First-principles data

Within DFT (PBEsol), orthorhombic Ga2TaNbO8 in Cmmm is found to have a bulk modulus of 203 GPa.
orthorhombic TeSe3O8 in Ama2 (-3% uniaxial strain along [010]) was studied in SCAN+rVV10, where its volume equals 14.5 Å³/atom.